Relaxed structures from a DFT study of interstitial O at the perfect screw dislocation in GaAs (F-43m)

They can include metastable forms and reference structures, such as a clean host or a free molecule. Learned potentials proposed many of the starting structures, and made any amorphous part.

The defect in the dipole's cell (As288Ga288O), relaxed in r2SCAN:
577
Lattice="21.2493 -19.6576 2.0034 20.655 19.6576 -2.0062 0 0 16.0337" pbc="T T T"
Ga 30.106 10.233 -0.973
As 27.776 9.465 -0.757
Ga 13.841 6.886 -0.673
As 13.846 9.34 -0.738
As 25.465 6.183 -0.569
Ga 16.159 10.178 -0.59
Ga 23.124 10.264 -0.568
Ga 25.43 13.559 -0.592
As 18.511 6.125 -0.504
Ga 20.821 6.967 -0.489
As 20.811 9.422 -0.527
As 16.159 12.634 -0.55
As 23.114 12.72 -0.504
Ga 18.466 13.478 -0.465
Ga 18.539 3.672 -0.365
As 18.442 15.932 -0.317
Ga 20.741 16.787 -0.292
Ga 40.731 0.404 0.028
As 20.662 19.236 -0.028
Ga 5.789 0.483 0.112
Ga 29.997 0.539 0.307
As 25.685 -3.656 0.378
Ga 14.119 -2.955 0.377
As 5.688 2.923 0.385
Ga 35.98 3.607 0.433
Ga 27.969 -2.777 0.601
As 33.673 2.731 0.605
Ga 8.003 3.694 0.62
As 11.851 -3.883 0.69
As 8.01 6.159 0.735
Ga 11.81 -6.298 0.771
As 30.431 -6.991 0.888
Ga 31.287 6.952 0.903
As 10.347 9.379 1.003
As 31.291 9.411 0.981
As 9.459 -6.97 1.119
Ga 10.335 6.922 1.073
Ga 32.742 -6.178 1.235
As 28.942 6.248 1.211
Ga 12.677 10.156 1.229
As 12.726 2.784 1.328
Ga 28.954 3.824 1.282
Ga 26.616 10.281 1.291
As 32.804 -3.698 1.414
As 15.018 6.09 1.377
Ga 24.302 7.001 1.443
As 17.326 9.379 1.431
As 24.296 9.457 1.419
As 26.616 12.742 1.364
Ga 14.996 13.443 1.448
Ga 7.039 -2.767 1.528
Ga 15.029 3.632 1.519
As 21.99 6.158 1.521
Ga 17.332 6.923 1.476
Ga 19.638 10.22 1.478
As 19.627 12.674 1.533
Ga 21.935 13.518 1.526
As 4.739 -3.639 1.587
Ga 35.104 -2.922 1.638
As 26.663 2.903 1.563
As 10.709 -0.568 1.656
As 19.708 2.853 1.675
Ga 22.011 3.703 1.657
As 21.899 15.97 1.686
As 34.898 -0.478 1.913
Ga 12.943 0.368 1.913
Ga 26.606 0.432 1.861
As 17.499 -0.452 2.017
As 24.336 -0.395 1.965
Ga 2.284 0.441 2.005
Ga 19.792 0.406 1.96
Ga 37.221 0.38 2.012
As 6.956 -0.332 2.096
As 20.008 -16.804 2.293
Ga 22.31 -15.951 2.308
As 22.185 -3.692 2.28
Ga 17.565 -2.903 2.267
Ga 24.482 -2.834 2.316
As 22.284 -13.497 2.444
As 19.92 -6.988 2.438
Ga 22.229 -6.144 2.441
As 15.266 -3.752 2.398
As 37.172 2.819 2.389
Ga 4.534 3.732 2.407
Ga 17.624 -12.744 2.491
Ga 24.595 -12.661 2.517
As 17.618 -10.285 2.541
As 24.593 -10.203 2.546
Ga 19.931 -9.444 2.49
Ga 15.278 -6.206 2.535
As 15.309 -13.585 2.59
As 26.913 -6.907 2.606
Ga 10.609 -2.914 2.609
Ga 26.908 -9.363 2.679
As 29.287 -3.643 2.658
As 9.176 3.012 2.722
Ga 32.476 3.634 2.741
Ga 12.965 -9.478 2.758
As 12.968 -7.028 2.771
Ga 29.246 -6.114 2.809
As 32.476 6.1 2.834
Ga 30.023 0.597 2.909
Ga 30.111 10.248 3.037
Ga 9.075 0.607 3.067
As 11.527 6.098 3.144
As 33.937 -7.052 3.232
Ga 8.288 -6.099 3.187
As 30.127 3.004 3.245
Ga 11.526 3.633 3.233
Ga 13.845 6.91 3.344
Ga 27.781 7.009 3.269
As 13.839 9.37 3.284
As 27.783 9.465 3.267
As 8.313 -3.629 3.361
Ga 31.583 -2.914 3.412
As 25.466 6.189 3.439
Ga 16.158 10.186 3.422
Ga 23.121 10.258 3.439
Ga 25.427 13.551 3.408
Ga 25.487 3.734 3.549
As 18.503 6.114 3.503
Ga 20.814 6.96 3.516
As 20.808 9.415 3.479
As 16.151 12.642 3.467
As 23.113 12.712 3.501
Ga 18.46 13.484 3.548
As 36.259 -3.761 3.615
As 16.215 2.81 3.582
Ga 18.526 3.658 3.643
Ga 38.547 -2.903 3.719
Ga 3.544 -2.831 3.651
As 23.182 2.892 3.678
As 18.437 15.939 3.709
Ga 20.735 16.794 3.729
As 27.899 -0.343 3.853
As 38.459 -0.451 3.954
As 3.386 -0.393 3.993
As 20.955 -0.421 3.986
Ga 16.258 0.372 3.96
Ga 23.232 0.443 3.952
Ga 40.75 0.406 4.005
As 20.637 19.242 3.999
As 13.932 -0.483 4.064
Ga 5.653 0.441 4.077
Ga 33.904 0.367 4.064
As 23.481 -16.769 4.288
Ga 18.828 -15.996 4.329
As 18.728 -3.726 4.286
Ga 21.025 -2.87 4.253
As 31.667 -0.566 4.329
Ga 18.758 -6.18 4.435
As 25.687 -3.637 4.378
Ga 14.074 -2.927 4.383
As 5.709 2.909 4.395
As 18.801 -13.54 4.474
As 25.762 -13.473 4.528
Ga 21.113 -12.696 4.457
As 21.104 -10.239 4.496
Ga 23.419 -9.398 4.532
As 16.45 -7.022 4.525
As 23.408 -6.94 4.47
Ga 27.994 -2.773 4.463
Ga 35.985 3.634 4.457
Ga 14.144 -12.764 4.641
Ga 16.455 -9.477 4.562
Ga 25.723 -6.095 4.56
As 33.681 2.784 4.643
Ga 28.076 -12.655 4.7
As 14.144 -10.312 4.711
As 28.078 -10.203 4.707
As 11.741 -3.663 4.676
Ga 7.998 3.832 4.68
Ga 11.758 -6.148 4.771
As 7.989 6.254 4.758
Ga 30.406 -9.433 4.946
As 30.42 -6.979 4.868
Ga 31.282 6.939 4.903
As 10.342 9.407 5.002
As 31.288 9.4 4.983
As 9.45 -6.946 5.135
Ga 10.336 6.95 5.075
Ga 32.771 -6.304 5.222
As 28.961 6.164 5.232
As 32.814 -3.889 5.325
Ga 28.955 3.698 5.342
Ga 12.668 10.18 5.266
Ga 26.604 10.291 5.295
As 12.721 2.732 5.37
As 15.015 6.07 5.385
Ga 24.293 7.001 5.447
As 17.327 9.373 5.438
As 24.291 9.455 5.426
As 26.601 12.742 5.375
Ga 7.06 -2.809 5.501
Ga 15.029 3.606 5.537
As 21.984 6.16 5.527
Ga 17.33 6.915 5.486
Ga 19.64 10.217 5.486
As 19.633 12.674 5.539
Ga 14.982 13.446 5.468
Ga 21.944 13.521 5.532
As 4.746 -3.654 5.586
Ga 35.082 -2.957 5.617
As 26.637 2.929 5.57
Ga 9.04 0.555 5.673
As 19.705 2.853 5.678
Ga 22.007 3.707 5.658
As 21.917 15.976 5.69
Ga 26.735 0.489 5.831
As 35.141 -0.505 5.944
Ga 19.77 0.404 5.932
As 17.49 -0.461 5.962
As 6.832 -0.388 6.026
As 24.43 -0.375 5.968
Ga 37.382 0.377 6.025
Ga 12.849 0.327 6.13
Ga 2.277 0.441 6.053
As 20.009 -16.805 6.297
Ga 22.311 -15.957 6.311
As 22.197 -3.68 6.289
Ga 17.551 -2.908 6.26
Ga 24.496 -2.818 6.32
As 22.287 -13.502 6.45
Ga 22.233 -6.135 6.45
As 15.255 -3.762 6.378
As 37.196 2.812 6.39
Ga 4.531 3.731 6.389
Ga 17.629 -12.733 6.503
Ga 24.598 -12.661 6.526
Ga 19.935 -9.437 6.501
As 19.923 -6.981 6.45
Ga 15.275 -6.215 6.53
As 15.316 -13.567 6.611
As 17.622 -10.276 6.555
As 24.589 -10.207 6.552
As 26.899 -6.927 6.602
As 29.23 -3.652 6.562
Ga 12.96 -9.483 6.731
Ga 26.907 -9.385 6.68
As 12.958 -7.028 6.718
As 9.171 2.869 6.654
Ga 29.218 -6.109 6.785
Ga 10.608 -3.015 6.823
Ga 32.434 3.643 6.782
As 32.46 6.108 6.849
As 31.65 -0.595 6.918
Ga 30.107 10.235 7.043
As 10.695 -0.59 7.081
As 11.509 6.1 7.144
Ga 8.268 -6.106 7.208
Ga 31.562 -3.02 7.204
Ga 11.48 3.638 7.207
Ga 27.773 7.024 7.243
As 33.915 -7.025 7.292
As 30.123 2.874 7.325
Ga 13.841 6.888 7.346
As 13.846 9.341 7.283
As 27.776 9.469 7.258
As 8.271 -3.65 7.402
As 25.461 6.197 7.44
Ga 16.159 10.178 7.428
Ga 23.126 10.263 7.449
Ga 25.432 13.559 7.425
As 18.512 6.124 7.514
Ga 20.822 6.966 7.527
As 20.813 9.421 7.491
As 16.156 12.633 7.47
As 23.116 12.719 7.514
As 36.212 -3.76 7.633
As 16.242 2.816 7.6
Ga 25.47 3.749 7.573
Ga 18.464 13.477 7.553
Ga 38.512 -2.907 7.736
Ga 3.564 -2.824 7.653
As 23.169 2.894 7.68
Ga 18.54 3.672 7.653
As 18.441 15.93 7.704
Ga 20.74 16.786 7.728
As 27.774 -0.371 7.928
Ga 33.803 0.328 7.868
Ga 23.21 0.442 7.917
As 38.449 -0.459 8.028
As 3.487 -0.38 8.006
As 20.918 -0.417 7.974
Ga 16.426 0.38 7.965
Ga 40.73 0.403 8.047
As 20.663 19.235 7.99
As 14.185 -0.505 8.053
Ga 5.79 0.485 8.129
Ga 21.008 -2.865 8.25
As 23.474 -16.766 8.301
Ga 18.838 -15.988 8.339
As 18.711 -3.72 8.289
Ga 29.988 0.56 8.307
Ga 18.748 -6.175 8.443
As 25.68 -3.65 8.376
Ga 14.12 -2.955 8.395
Ga 27.99 -2.798 8.418
As 5.689 2.925 8.402
Ga 35.979 3.609 8.449
As 18.809 -13.536 8.481
As 25.764 -13.471 8.539
Ga 21.118 -12.695 8.462
As 21.106 -10.241 8.503
Ga 23.419 -9.401 8.541
As 16.438 -7.015 8.535
As 23.405 -6.946 8.478
Ga 16.446 -9.472 8.572
Ga 25.715 -6.103 8.559
As 33.671 2.736 8.62
Ga 8.004 3.697 8.637
Ga 14.131 -12.747 8.653
Ga 28.071 -12.631 8.743
As 14.124 -10.283 8.72
As 28.077 -10.182 8.73
As 11.852 -3.882 8.707
Ga 11.811 -6.297 8.788
As 8.01 6.164 8.751
As 30.404 -6.949 8.859
Ga 31.287 6.958 8.919
Ga 30.41 -9.411 8.951
As 10.337 9.402 9.005
As 31.292 9.416 8.997
As 9.46 -6.968 9.135
Ga 10.33 6.941 9.083
Ga 32.708 -6.139 9.235
As 28.941 6.26 9.227
Ga 12.667 10.177 9.238
As 12.727 2.784 9.347
Ga 28.951 3.84 9.297
Ga 26.617 10.281 9.308
As 32.672 -3.659 9.369
As 15.019 6.09 9.395
As 17.326 9.379 9.449
As 24.297 9.457 9.437
As 26.617 12.742 9.381
Ga 7.042 -2.766 9.545
Ga 15.031 3.632 9.537
As 21.991 6.159 9.539
Ga 17.334 6.923 9.494
Ga 24.303 7.002 9.461
Ga 19.639 10.218 9.496
As 19.627 12.673 9.55
Ga 14.981 13.45 9.459
Ga 21.936 13.516 9.543
As 4.742 -3.639 9.604
Ga 35.012 -2.931 9.625
As 26.647 2.948 9.561
As 10.711 -0.568 9.674
As 19.71 2.853 9.693
Ga 22.012 3.703 9.673
As 21.901 15.969 9.702
Ga 26.566 0.499 9.843
As 34.883 -0.484 9.933
Ga 12.944 0.368 9.932
As 17.5 -0.452 10.035
As 24.32 -0.388 9.967
Ga 2.284 0.441 10.023
Ga 19.791 0.405 9.976
Ga 37.21 0.374 10.03
As 6.957 -0.331 10.113
As 20.007 -16.805 10.311
Ga 22.31 -15.951 10.325
As 22.177 -3.689 10.285
Ga 17.567 -2.903 10.286
Ga 24.47 -2.832 10.31
As 15.268 -3.752 10.416
As 37.166 2.815 10.406
Ga 4.535 3.733 10.424
As 22.283 -13.498 10.461
Ga 17.624 -12.743 10.508
Ga 24.594 -12.661 10.533
Ga 19.931 -9.444 10.506
As 19.92 -6.988 10.455
Ga 22.229 -6.142 10.456
As 29.233 -3.614 10.495
As 15.309 -13.584 10.607
As 17.618 -10.285 10.558
As 24.59 -10.203 10.561
As 26.899 -6.906 10.609
Ga 15.279 -6.205 10.553
Ga 10.611 -2.914 10.627
Ga 26.903 -9.361 10.693
As 9.176 3.014 10.738
Ga 12.966 -9.475 10.775
As 12.969 -7.026 10.789
Ga 29.215 -6.071 10.776
Ga 32.474 3.641 10.757
Ga 30.016 0.614 10.912
As 32.477 6.106 10.85
Ga 9.076 0.609 11.083
Ga 30.112 10.249 11.055
As 33.918 -7.029 11.233
Ga 8.29 -6.099 11.205
Ga 11.525 3.64 11.246
As 11.525 6.107 11.155
As 30.126 3.017 11.256
Ga 27.782 7.011 11.289
As 13.834 9.378 11.292
As 27.784 9.467 11.285
As 8.315 -3.628 11.379
Ga 31.479 -2.899 11.432
Ga 13.843 6.917 11.356
Ga 16.154 10.191 11.436
Ga 25.427 13.55 11.426
As 18.505 6.114 11.521
As 25.466 6.193 11.46
Ga 20.816 6.959 11.534
As 20.809 9.414 11.497
Ga 23.122 10.255 11.458
As 16.146 12.647 11.476
As 23.114 12.71 11.519
As 36.218 -3.754 11.603
As 16.218 2.81 11.599
Ga 25.487 3.739 11.572
Ga 18.457 13.485 11.561
Ga 38.519 -2.905 11.724
Ga 3.546 -2.832 11.667
As 23.184 2.894 11.696
Ga 18.528 3.658 11.662
As 18.429 15.94 11.711
Ga 20.729 16.793 11.739
As 27.846 -0.252 11.789
As 38.453 -0.453 11.97
As 3.387 -0.393 12.009
As 20.956 -0.421 12.004
Ga 16.262 0.372 11.979
Ga 23.232 0.445 11.962
Ga 40.746 0.403 12.021
As 20.636 19.241 12.014
As 13.935 -0.483 12.082
Ga 5.654 0.441 12.093
Ga 33.876 0.363 12.079
Ga 27.888 -2.668 12.211
As 23.481 -16.769 12.305
Ga 18.823 -15.999 12.346
As 18.735 -3.725 12.304
Ga 21.034 -2.87 12.27
As 25.654 -3.635 12.374
Ga 14.076 -2.927 12.402
As 31.639 -0.565 12.356
As 5.71 2.909 12.411
As 18.8 -13.542 12.491
As 25.762 -13.471 12.544
Ga 21.112 -12.697 12.474
As 21.104 -10.24 12.513
Ga 23.418 -9.398 12.549
As 16.453 -7.021 12.543
As 23.411 -6.939 12.488
Ga 18.761 -6.179 12.454
Ga 35.98 3.632 12.474
Ga 16.457 -9.475 12.58
Ga 25.725 -6.093 12.567
Ga 14.145 -12.761 12.658
Ga 28.076 -12.651 12.716
As 14.146 -10.309 12.728
As 28.076 -10.197 12.72
As 11.743 -3.662 12.694
As 33.675 2.784 12.659
Ga 7.998 3.834 12.696
Ga 11.759 -6.147 12.789
As 7.988 6.257 12.774
Ga 30.4 -9.41 12.949
As 30.412 -6.948 12.853
Ga 31.283 6.938 12.922
As 10.339 9.416 13.011
As 31.288 9.4 13.001
Ga 10.335 6.957 13.086
As 9.451 -6.945 13.153
Ga 32.766 -6.284 13.234
As 32.785 -3.871 13.327
As 28.963 6.161 13.251
Ga 12.668 10.181 13.278
Ga 26.604 10.29 13.315
As 12.72 2.734 13.384
Ga 28.96 3.694 13.361
As 15.013 6.072 13.398
As 24.292 9.452 13.447
As 26.6 12.742 13.393
Ga 7.061 -2.809 13.518
As 21.986 6.159 13.547
Ga 17.328 6.916 13.501
Ga 24.296 6.996 13.472
As 17.325 9.376 13.451
Ga 19.639 10.218 13.501
Ga 14.987 13.452 13.481
Ga 21.943 13.521 13.547
As 4.747 -3.654 13.603
Ga 35.064 -2.95 13.617
O 29.156 -2.868 13.551
As 26.642 2.925 13.593
Ga 15.028 3.608 13.551
As 19.631 12.675 13.552
Ga 9.04 0.556 13.688
As 19.709 2.853 13.697
Ga 22.012 3.706 13.678
As 21.913 15.977 13.702
Ga 26.736 0.481 13.839
As 17.495 -0.46 13.982
As 35.133 -0.502 13.953
As 6.832 -0.388 14.042
As 24.431 -0.371 13.985
Ga 19.776 0.403 13.954
Ga 37.376 0.377 14.039
Ga 12.849 0.328 14.146
Ga 2.276 0.44 14.068
As 20.006 -16.807 14.314
Ga 22.308 -15.959 14.327
As 22.209 -3.679 14.312
Ga 17.558 -2.908 14.279
Ga 24.508 -2.81 14.339
As 15.26 -3.761 14.397
As 37.194 2.812 14.406
Ga 4.53 3.729 14.405
As 22.286 -13.504 14.467
Ga 17.629 -12.733 14.52
Ga 24.597 -12.664 14.542
Ga 19.936 -9.436 14.519
As 19.928 -6.98 14.469
Ga 15.276 -6.215 14.548
Ga 22.24 -6.135 14.47
As 15.315 -13.568 14.628
As 17.623 -10.276 14.572
As 24.587 -10.209 14.57
As 26.901 -6.928 14.62
Ga 12.96 -9.483 14.748
Ga 26.905 -9.388 14.696
As 12.959 -7.028 14.735
As 9.17 2.869 14.67
Ga 29.252 -6.219 14.844
Ga 10.608 -3.015 14.84
Ga 32.433 3.636 14.8
As 32.459 6.102 14.866
As 29.437 -3.773 15.038
As 31.65 -0.619 14.952
As 10.694 -0.59 15.097
Ga 8.268 -6.107 15.226
Ga 11.48 3.639 15.22
As 11.508 6.101 15.156
As 33.921 -7.024 15.298
Ga 31.743 -3.037 15.35
As 30.126 2.855 15.344
Ga 27.773 7.018 15.263
As 8.271 -3.65 15.419
As 36.217 -3.753 15.635
As 16.24 2.817 15.615
Ga 25.482 3.728 15.606
Ga 38.517 -2.905 15.743
Ga 3.561 -2.824 15.668
As 23.175 2.892 15.702
As 27.792 -0.398 15.943
Ga 33.798 0.324 15.88
Ga 23.224 0.441 15.944
As 38.45 -0.458 16.04
As 3.485 -0.381 16.022
As 20.929 -0.417 15.997
Ga 16.425 0.381 15.981
As 14.185 -0.505 16.069
As 23.473 -16.767 16.317
As 18.719 -3.72 16.308
Ga 21.019 -2.866 16.273
Ga 18.837 -15.988 16.355
As 18.808 -13.536 16.497
Ga 21.118 -12.695 16.479
As 21.108 -10.24 16.521
As 23.413 -6.946 16.498
Ga 18.75 -6.175 16.46
As 25.764 -13.472 16.556
Ga 16.446 -9.472 16.589
Ga 23.421 -9.401 16.559
As 16.439 -7.015 16.552
Ga 25.73 -6.112 16.589
Ga 14.13 -12.749 16.67
As 14.124 -10.285 16.737
As 28.079 -10.184 16.749
Ga 28.071 -12.633 16.76
Ga 30.423 -9.448 16.99
